First-principles data

Q: What does revTPSS give for fluorite-type cobalt disilicide?
A: The average DOS within approximately ±0.4 eV of the Fermi level is 0.318 states/eV per atom.

Q: What does HSE06 give for intermetallic TiNb$_3$Ru (R3m)?
A: The average DOS within approximately ±0.4 eV of the Fermi level is 0.762 states/eV per atom, the maximum zone-centre phonon frequency ω$_{max}$ of the modelled cell is 265.9 1/cm and the mixing energy relative to Ti$_4$Ru and Nb$_4$Ru in the R$\bar{3}$m structure is 56.43 meV per atom.

Task: estimate the HSE06 result for LaCuAlGa2 (Fmm2).
Answer: average DOS within approximately ±0.4 eV of the Fermi level 0.269 states/eV per atom, maximum zone-centre phonon frequency ω$_{max}$ of the modelled cell 313.0 1/cm and mixing energy relative to LaCuGa$_3$ and LaCuAl$_3$ in the I4mm structure 23.31 meV per atom

Task: estimate the WC result for intermetallic AlAu$_2$Cu$_9$ (P$\bar{3}$m1).
Answer: average DOS within approximately ±0.4 eV of the Fermi level 0.308 states/eV per atom

Task: estimate the r2SCAN+D3(BJ) result for 4Hb-tantalum disulphide (P6$_3$/mmc) ((0001) biaxial strain, ε = +0.5%).
Answer: average DOS within approximately ±0.4 eV of the Fermi level 0.520 states/eV per atom, strain-induced change in total energy 0.756 meV per atom and mean biaxial stress (tension positive) 1.242 GPa

Q: What does vdW-DF3-opt1 give for Sr$_2$PdPtAg$_2$Ge$_4$ (C222)?
A: The average DOS within approximately ±0.4 eV of the Fermi level is 0.457 states/eV per atom.

Task: estimate the LDA result for ordered Mg$_{1.75}$Zn$_{0.25}$Sn (P$\bar{4}$3m).
Answer: average DOS within approximately ±0.4 eV of the Fermi level 0.140 states/eV per atom

Task: estimate the r2SCAN-L result for In3Al3N5Sb (Cm).
Answer: average DOS within approximately ±0.4 eV of the Fermi level 0.106 states/eV per atom

Task: estimate the r²SCAN result for WZr$_3$Se$_4$Te$_4$ (P3m1).
Answer: average DOS within approximately ±0.4 eV of the Fermi level 0.413 states/eV per atom

Task: estimate the LDA result for ordered In$_{0.5}$Ga$_{0.5}$SbSeTe$_2$ (Pm).
Answer: average DOS within approximately ±0.4 eV of the Fermi level 0.287 states/eV per atom

Task: estimate the LDA result for Cu$_2$HgGeTe$_2$SSe (Cm).
Answer: average DOS within approximately ±0.4 eV of the Fermi level 0.187 states/eV per atom

Q: What does rVV10 give for tungsten titanium molybdenum telluride (W$_2$TiMoTe$_8$) (Pmm2)?
A: The average DOS within approximately ±0.4 eV of the Fermi level is 0.490 states/eV per atom, the G$_{Hill}$ is 23.39 GPa, the E$_{Hill}$ is 58.47 GPa and the VRH Poisson's ratio is 0.250.

Q: What does PBEsol give for Sc$_3$Ir$_3$Co$_3$AlIn$_2$ (Imm2)?
A: The average DOS within approximately ±0.4 eV of the Fermi level is 0.421 states/eV per atom, the G$_{Hill}$ is 82.65 GPa, the E$_{Hill}$ is 214.2 GPa, the maximum zone-centre phonon frequency ω$_{max}$ of the modelled cell is 321.2 1/cm, the mixing energy relative to ScIrCoAl and ScIrCoIn in the F$\bar{4}$3m structure is -0.687 meV per atom and the VRH Poisson's ratio is 0.296.

Task: estimate the r2SCAN+D4 result for Sb$_5$AsP$_6$ (P31m).
Answer: average DOS within approximately ±0.4 eV of the Fermi level 0.139 states/eV per atom and mixing energy relative to AsP and SbP in the P$\bar{3}$m1 structure 6.517 meV per atom

Q: What does vdW-DF2 give for intermetallic SrAgZnGa (Cm)?
A: The average DOS within approximately ±0.4 eV of the Fermi level is 0.545 states/eV per atom.

Q: What does PBEsol give for PbSi$_7$C$_2$Ge$_6$ (Imm2)?
A: The average DOS within approximately ±0.4 eV of the Fermi level is 0.243 states/eV per atom, the G$_{Hill}$ is 32.53 GPa, the E$_{Hill}$ is 84.80 GPa, the VRH Poisson's ratio is 0.303, the isotropic aggregate V$_P$ is 4.880 km/s and the speed of sound (shear waves, polycrystal) is 2.593 km/s.

Task: estimate the LDA result for rock-salt indium monoantimonide.
Answer: average DOS within approximately ±0.4 eV of the Fermi level 0.563 states/eV per atom

Task: estimate the r2SCAN+SOC result for Zr$_3$CuAu$_2$Ga$_3$Sn$_3$ (P$\bar{1}$).
Answer: average DOS within approximately ±0.4 eV of the Fermi level 0.380 states/eV per atom

Q: What does r²SCAN give for intermetallic Ta$_8$Zr$_3$Nb (C2/m)?
A: The average DOS within approximately ±0.4 eV of the Fermi level is 1.309 states/eV per atom, the G$_{Hill}$ is 49.02 GPa, the E$_{Hill}$ is 132.9 GPa, the maximum zone-centre phonon frequency ω$_{max}$ of the modelled cell is 177.0 1/cm, the mixing energy relative to Ta$_2$Nb and Ta$_2$Zr in the I4/mmm structure is 21.89 meV per atom and the VRH Poisson's ratio is 0.356.

Q: What does r²SCAN give for intermetallic CuIn$_2$ (Fm$\bar{3}$m)?
A: The average DOS within approximately ±0.4 eV of the Fermi level is 0.315 states/eV per atom and the maximum zone-centre phonon frequency ω$_{max}$ of the modelled cell is 169.9 1/cm.

Task: estimate the rVV10 result for NbS2 (Cm).
Answer: average DOS within approximately ±0.4 eV of the Fermi level 0.734 states/eV per atom and maximum zone-centre phonon frequency ω$_{max}$ of the modelled cell 371.2 1/cm

Task: estimate the r²SCAN result for ZrSc7Sn4 (I-42m).
Answer: average DOS within approximately ±0.4 eV of the Fermi level 0.724 states/eV per atom

Task: estimate the LDA (VWN) result for CoIn4 (I4/mmm).
Answer: average DOS within approximately ±0.4 eV of the Fermi level 0.780 states/eV per atom

Q: What does N12 give for ordered Hf$_{0.5}$ZrTi$_{0.5}$N (Amm2)?
A: The average DOS within approximately ±0.4 eV of the Fermi level is 0.506 states/eV per atom.